Compound  Space group  Case  Theory  Remark  Electron effective mass [m_0]
InSc3Al2N6  P3m1  -  BLYP  -  0.37
ordered Sn0.5Ge0.5S  P4mm, no. 99  -  DFT-LDA  doubtful: the gap is so narrow that the bands may be inverted  0.25
ordered Mg0.2Zn0.8O  Cm, no. 8  -3.6% (100) biaxial strain  DFT-LDA  doubtful: the differences between the cells may be largely numerical noise or rounding  0.19
CsMgF3  Pm-3m, no. 221  +3% uniaxial deformation along [111], cell otherwise fixed  WC  -  0.43
KInTe2  I4/mcm, no. 140  -  DFT (PBEsol)  -  0.26
Hf2GeSiO8  I-4  +1% biaxial strain in the (100) plane  DFT (PBE)  doubtful  1.20
ordered WS0.25Se1.75  Pm, no. 6  -0.5% (001) biaxial strain  GFN1-xTB (tight binding)  doubtful  0.55
ordered W0.75Mo0.25Se1.5Te0.5  Pmm2, no. 25  -2% [001] uniaxial strain  PBE+D3(BJ)  doubtful: the k-points may have missed a band edge, or a crossing of bands  0.61
LaAgTa2O7  I-4m2, no. 119  -3% [110] uniaxial strain  r2SCAN+D3(BJ)  -  0.54
SnO  -  sheet, uniaxial strain ε_xx = -3%, x ∥ shortest lattice vector  LDA (VWN)  -  0.96
Mg4ZnCdO6  Pm  -1% biaxial strain in the (001) plane  mBJ  -  0.40
PbIn2ZrO6  R32, no. 155  -  TPSS  -  0.85
BaZrSi2O7  Imma, no. 74  -  DFT (PBEsol)  -  0.88
Pb2CaI6  P3m1, no. 156  +1.5% (0001) biaxial strain  PBE+D3(BJ)  -  0.36
orthorhombic MgSiN2  Pna21  -0.5% biaxial strain in the (010) plane  DFT (PBE)  -  0.35
Sc3BiO6  R-3  R3 order with 12% unlike pairs  DFT (PBE)  -  1.50
Mg5ZnO6  P-3m1, no. 164  -  r2SCAN meta-GGA  -  0.44
cristobalite-type BPO4  I-4  -1.5% uniaxial strain along [110]  RPBE  -  0.59
ordered Sn0.25Ge0.25Si0.5O2  Immm, no. 71  -  DFT (PBE)  -  0.27
PbBi2Se4  -  sheet, uniaxially strained in-plane by +1%, normal to a shortest lattice vector  DFT (PBEsol)  -  0.11
ordered TlGeBr1.5I1.5  Cm, no. 8  -  LAK  -  0.10
RbLiFBr  R3m, no. 160  -  r2SCAN+D4  -  0.47
ordered Cs0.5Na0.5NbO3  P4/mmm, no. 123  -  DFT (PBE)  doubtful  0.40
Ga7P2As5  R3m  -  DFT (PBE)  -  0.03